Computed values

Crystal	System	Method	Remark	Result
amorphous SiO2 surface model (OH coverage = 4.1 nm⁻²)	band of the C-C stretch of CH3 bonded to C (mixed with the rock of CH3 bonded to C; N-C stretch of CH3 bonded to N; the higher in wavenumber of 2 such; one mode per cell) at the reacting site after the step (O)2Hf(NEtMe)2* + H2O → (O)2Hf(NEtMe)(OH)* + HNEtMe (earlier: Hf(NEtMe)4 binds at O-H and loses NEtMe as HNEtMe, then the grafted group loses NEtMe as HNEtMe to another O-H), 1.5 nm² cell	r²SCAN+rVV10	not checked against measurements; one small patch, and a learned potential made the glass; the product may have lower forms	infrared intensity (per cell, field normal to the surface) 68 km/mol
β-phase Si3N4 (0001) surface with areal densities of 6.0 NH2/nm² and 6.0 NH/nm²	band of the rock of NH2 bonded to N (mixed with the bend of NH bonded to Mo and N; wag of NH2 bonded to two Si; one mode per cell) at the reacting site after the step N-MoF5* + N2H4 → N-MoF4(NHNH2)* + HF (earlier: MoF6 binds at N-H and loses F as HF; one surface proton had also moved), 1.5 nm² cell	r²SCAN+rVV10	not checked against measurements; the product may have lower forms	infrared intensity (per cell, field normal to the surface) 27 km/mol
bare Mo(110)	band of the symmetric Mo-Si stretch of SiH bonded to three Mo (one mode per cell) at the reacting site after the step SiH4 → SiH3* + H*, 1.1 nm² cell	rev-vdW-DF2	not checked against measurements; the product may have lower forms	infrared intensity (per cell, field normal to the surface) 2.2 km/mol
hydroxylated α-Al2O3(0001), with 15.3 bridging OH per nm²	band of the skeletal bend at C bonded to three C and Ru (the lower in wavenumber of 2 such; one mode per cell) at the reacting site after the step O-H* + Ru(EtCp)2 → O-Ru(EtCp)* + EtCpH, 1.4 nm² cell	PBEsol	not checked against measurements; the product may have lower forms; rough, from few k-points	infrared intensity (per cell, summed over both in-plane directions) 21 km/mol
amorphous InGaZnO4 surface model (OH coverage = 6.9 nm⁻²)	band of the antisymmetric deformation of CH3 bonded to Ga (2 modes per cell) at the reacting site after the step O-GaMe2* + H2O → O-GaMe(OH)* + CH4 (earlier: GaMe3 binds at O-H and loses Me as CH4), 1.2 nm² cell	rev-vdW-DF2	not checked against measurements; one small patch, and a learned potential made the glass; the product may have lower forms	infrared intensity (per cell, field normal to the surface) 0.2 km/mol
ZnS(110) (B3 structure) with a partially dissociated H2S layer (1:1 with surface Zn, one-third present as SH + H)	band of the rock of CH3 bonded to Si (the highest in wavenumber of 3 such; 3 modes per cell) at the reacting site after the step S-H* + SiMe3(NMe2) → S-SiMe3* + HNMe2, 1.2 nm² cell	PBEsol	not checked against measurements; the product may have lower forms	infrared intensity (per cell, field normal to the surface) 84 km/mol
clean, 2×1-reconstructed (001) face of germanium	band of the bend of GeH bonded to three Ge (2 modes per cell) at the reacting site after the step GeH4(g) → GeH3* + H* (at the two atoms of one dimer (bare Ge and bare Ge)), 2.6 nm² cell	r²SCAN+rVV10	not checked against measurements; the product may have lower forms	infrared intensity (per cell, field normal to the surface) 0.3 km/mol
otherwise H-covered Si(110)	band of the umbrella of CH3 bonded to Si (one mode per cell) at the reacting site after the step SiH3CH3(g) → SiH3* + CH3* (at two bonded surface atoms (bare Si and bare Si)), 1.3 nm² cell	PBEsol	not checked against measurements; the product may have lower forms	infrared intensity (per cell, field normal to the surface) 5.7 km/mol
bare Cu(111)	band of the antisymmetric Ru-C stretch of CH bonded to two C and Ru (2 modes per cell) at the reacting site after the step RuCp2 → Ru(C5H5)* + C5H5*, 0.9 nm² cell	PBEsol	not checked against measurements; the product may have lower forms	infrared intensity (per cell, field normal to the surface) 0.1 km/mol
Si0.5Ge0.5(100), with OH on each dimer's Si and H on its Ge, on alternate sides of the row	band of the Hf-O stretch of O bonded to Hf and Si (mixed with the motion of the slab's own bonds; one mode per cell) at the reacting site after the step O-H* + Hf(NMe2)4 → O-Hf(NMe2)3* + HNMe2, 1.2 nm² cell	rev-vdW-DF2	not checked against measurements; one random arrangement of the alloy; the product may have lower forms	infrared intensity (per cell, field normal to the surface) 9.2 km/mol
Ru(0001)-(2×2)-O (hcp hollow, 1/4 ML)	band of the antisymmetric deformation of CH3 bonded to Al and Ru (the lower in wavenumber of 2 such; one mode per cell) at the reacting site after the step AlMe3 → AlMe2* + Me*, 1.0 nm² cell	PBEsol	not checked against measurements; the product may have lower forms	infrared intensity (per cell, field normal to the surface) 0.1 km/mol
bare m-HfO2(-111)	band of the rock of CH3 bonded to Si (the 2nd highest in wavenumber of 3 such; one mode per cell) at the reacting site after the step SiMe2(NMe2)2 → SiMe2(NMe2)* + NMe2*, 1.3 nm² cell	PBEsol	not checked against measurements; the product may have lower forms; rough, from few k-points	infrared intensity (per cell, summed over both in-plane directions) 11 km/mol
otherwise clean Si0.75Ge0.25(001)-2×1	band of the bend of SiH bonded to Ge and two Si (mixed with the bend of SiH bonded to three Si; 2 modes per cell) at the reacting site before the step H* + H* → H2(g) (at the two atoms of one dimer (Si-H and Si-H)), 2.4 nm² cell	PBEsol	not checked against measurements	infrared intensity (per cell, field normal to the surface) 0.2 km/mol
bare (111)-oriented Ir	band of the wag of CH2 bonded to C and Ir (mixed with the rock of CH3 bonded to C; one mode per cell) at the reacting site before the step ZnEt* → Zn* + Et* (earlier: ZnEt2 dissociates at its bond to Et), 1.0 nm² cell	PBEsol	not checked against measurements	infrared intensity (per cell, field normal to the surface) 22 km/mol
(NH2 + H)/GaN(10-10) at full coverage (one NH2 atop each surface Ga, one H atop each surface N)	band of the bend of NH bonded to Ga and Si (the lower in wavenumber of 2 such; one mode per cell) at the reacting site after the step N-H* + SiMe3(NMe2) → N-SiMe3* + HNMe2, 1.0 nm² cell	rev-vdW-DF2	not checked against measurements; the product may have lower forms	infrared intensity (per cell, field normal to the surface) 2.7 km/mol
bare (111)-oriented Ag	band of the rock of CH3 bonded to N (the highest in wavenumber of 3 such; one mode per cell) at the reacting site after the step SiMe3(NMe2) → SiMe3* + NMe2*, 1.2 nm² cell	rev-vdW-DF2	not checked against measurements; the product may have lower forms	infrared intensity (per cell, field normal to the surface) 0.5 km/mol
pristine β-Ga2O3(010)	band of the rock of CH3 bonded to N (the 2nd highest in wavenumber of 3 such; one mode per cell) at the reacting site after the step SiMe3(NMe2) → SiMe3* + NMe2*, 1.4 nm² cell	rev-vdW-DF2	not checked against measurements; the product may have lower forms	infrared intensity (per cell, field normal to the surface) 0.1 km/mol
hydrogen-terminated diamond (111) surface with one H on each surface C	band of the C-H stretch of CH3 bonded to N (3 modes per cell) at the reacting site after the step C-H* + Hf(NMe2)4 → C-Hf(NMe2)3* + HNMe2, 0.9 nm² cell	PBEsol	not checked against measurements; the product may have lower forms; rough, from few k-points	infrared intensity (per cell, summed over both in-plane directions) 24 km/mol